amorphous CaMgSi$_2$O$_6$ with one added La atom, q = +1 e, Fermi level in mid-gap, arithmetic mean over the global-minimum sites of the cells by HSE06 on r2SCAN geometries (remark: not checked against measurements; a learned potential made the glass) => solution energy relative to an isolated La atom -6.53 eV
reaction Co(iPr-amd)2(g) + 2 SiH4(g) → CoSi2(s) + 6 C2H4(g) + 4 HCN(g) + 7 H2(g), iPr-amd: N,N'-diisopropylacetamidinate by rev-vdW-DF2 (remark: this method missed its lab check, putting depositions too far uphill) => electronic contribution to the reaction energy 9.91 eV, thermodynamic driving force as ΔG of reaction at 200 °C, each gas at 1 bar -1.50 eV, thermodynamic driving force as ΔG of reaction at 300 °C, each gas at 1 bar -3.53 eV, thermodynamic driving force as ΔG of reaction at 400 °C, each gas at 1 bar -5.58 eV
the reaction RuCp2* → Ru(Cp)* + (Cp)* on Ru(0001) precovered with 7.5 CO per nm², 1.59 nm² cell by harmonic transition-state theory on rev-vdW-DF2 (remark: this method missed its lab check on clean surfaces' barriers; DFT didn't follow the whole path; may be too fast, as any rise to the separated fragments isn't counted) => log10(k$_f$/s⁻¹) at 200 °C 0.5, log10(k$_f$/s⁻¹) at 300 °C 2.7, log10(k$_f$/s⁻¹) at 400 °C 4.2
ZnSe (zinc selenide), V_Se, defect charge +2, carrier-phonon scattering not included by PBEsol (partly with r2SCAN force constants) + T-matrix and Boltzmann transport (remark: the same calculation in r2SCAN missed its lab check on dopants that give free carriers; the defect's scattering is probably a little low; a lower structure may have been missed; this charge state may not be the stable one) => threshold defect concentration (10% decrease in lattice thermal conductivity κ$_{lat}$, 300 K) 7.5e+18 per cm³, threshold defect concentration (50% decrease in lattice thermal conductivity κ$_{lat}$, 300 K) 1.1e+20 per cm³
amorphous In-Ga-Zn-O (In:Ga:Zn = 10:1:1), Zn atom (bonded to 5 O at 1.91 to 2.30 Å), undefected host, quenched structure no. 5 by HSE06 on r2SCAN geometries (remark: such values missed their lab check; a learned potential made the glass) => electric quadrupole interaction constant C_Q(⁶⁷Zn) -27.4 MHz
monoclinic zirconia, strontium-on-zirconium substitution neighboring a tantalum-on-zirconium substitution, charge -2, spin 1/2, about C1 symmetry, nucleus: O with 1 Zr at 1.99 Å, 1 Ta at 2.00 Å and 1 Sr at 2.44 Å, 2.0 Å from the atom with the most spin by HSE06 (remark: the sign means little, as η is near 1) => ¹⁷O quadrupolar coupling constant C$_Q$ -1.90 MHz, η 0.93
amorphous In2O3, reaction In-O + NH3 → In-NH2 + H-O of one molecule with one In-O bond, at one 2.21 Å bond picked for a low transition state, with the attacked In bonded to 5 O, and the leaving O to 4 In at angles of 86°, 94° and 146° to the bond by rev-vdW-DF2 on r2SCAN+rVV10 geometries (remark: the same calculation in r2SCAN+rVV10 missed its lab check on reaction energies; a learned potential made the glass; other bonds change too; the search is unsure in glasses with a metal; counted from a lower form of the glass) => product-state energy with the free molecule plus empty glass as the zero of energy (negative = more stable) 0.89 eV
Zn4SeS3 [P-43m], Ir on Zn's site, an ordered alloy by HSE06 => shortest Ir–S bond length, q = +2 2.25 Å, distance of the Ir atom from the lattice site, charge +2 0.15 Å, shortest Ir–S bond length, q = +1 2.30 Å, distance of the Ir atom from the lattice site, charge +1 0.09 Å, shortest Ir–S bond length, q = 0 2.36 Å, distance of the Ir atom from the lattice site, charge 0 0.05 Å
gas-phase ion-pair formation e⁻ + PdCl2(cod) → PdCl2⁻ + cod⁺ + e⁻, cod: 1,5-cyclooctadiene by B2GP-PLYP-D3(BJ)//ωB97X-D3(BJ) (remark: not checked against measurements) => thermochemical threshold at 0 K 7.51 eV
a regular Si-Si bond near the interface of SiO2 on Si(001) (model 3), 1.6 Å into the Si from interface 1, total charge 0, reaction: Si-Si + H2S → Si-SH + H-Si by r2SCAN+rVV10 (remark: one path at one site in one model; an end point may not be fully relaxed; more than one step, with one saddle converged; not checked against measurements) => apparent activation energy relative to the separated neutral site and gas-phase H$_2$S 2.46 eV
regular Si–O bond near the interface of orthorhombic-phase Hf$_{0.5}$Zr$_{0.5}$O$_2$(100) on amorphous SiO$_2$, 0.1 Å into the amorphous SiO2 from interface 2, total charge 0, reaction: among the atoms of Si-O + H2, a step that breaks Si-O and H-H and forms Zr-O, Si-H and O-H by RPBE (remark: one path at one site in one model; not checked against measurements) => E$_{FS}$ − E$_{IS}$ 2.02 eV
YAl$_3$N$_4$ [Cm], platinum-on-aluminum substitution, chemically ordered alloy, 2a site, 4 N neighbors, mean bond length 1.95 Å by DD-RSH-CAM (remark: spin-orbit coupling matters here, and is left out; less sure for a partly filled d or f shell) => (3+/2+) thermodynamic transition level above the valence band edge 0.80 eV, (3+/2+) thermodynamic transition level below the conduction band edge 3.45 eV, (2+/0) thermodynamic transition level above the valence band edge 1.45 eV, (2+/0) thermodynamic transition level below the conduction band edge 2.81 eV, (0/-) thermodynamic transition level above the valence band edge 2.24 eV, (0/-) thermodynamic transition level below the conduction band edge 2.02 eV
reaction Ir(CH2CHCHCH2)(Cp)* → Ir(Cp)* + CH2CHCHCH2* on Ir(100) by harmonic transition-state theory on optB88-vdW//rev-vdW-DF2 (remark: the same calculation in rev-vdW-DF2 missed its lab check on barriers; the path may rise further; only an estimate, as no saddle converged) => log10(k$_f$/s⁻¹) at 200 °C -3.3, log10(k$_f$/s⁻¹) at 300 °C -0.4, log10(k$_f$/s⁻¹) at 400 °C 1.6, log10(k$_{rev}$/s⁻¹) at 300 °C, per site at unit coverages -37.7, log10 of the reaction probability per incident gas molecule at 300 °C -5.1
reaction NH* → H* + N* on Al/Ni-terminated NiAl(110) precovered with 7.5 Al(CH3) per nm², 0.94 nm² surface supercell by RPBE//rev-vdW-DF2 (remark: the barrier may be too high, as the path starts above the reactants' lowest state; the surface itself rearranges; the layer rearranges into a higher form than its reference, and a lower one may exist) => reverse reaction barrier with respect to separately adsorbed products 1.94 eV, coverage-induced shift of the transition-state energy from its clean-surface value, both relative to the gas phase 1.65 eV
Ni3Si [Pm-3m], Nb migration by the interstitial mechanism by RPBE on r2SCAN geometries (remark: not checked against measurements; a lower, disordered structure isn't counted) => E$_m$ (3D) 1.73 eV, solution energy at the highest saddle point, relative to bulk Nb 5.29 eV
ZrSiO4 [I41/amd], vacancy of O, charge +1, spin 1/2, about Cs symmetry, nucleus: O with 1 Si at 1.66 Å and 2 Zr at 2.16 to 2.27 Å, 3.92 Å from the atom with the most spin by DD-PBE0 on HSE06 geometries (remark: this charge is never the stable one) => isotropic ¹⁷O hyperfine constant A$_{iso}$ -6.05 MHz, anisotropic part b of the ¹⁷O hyperfine interaction (A∥ = a$_{iso}$ + 2b) -1.44 MHz, net unpaired spin inside the atomic Voronoi polyhedron 0.029 electrons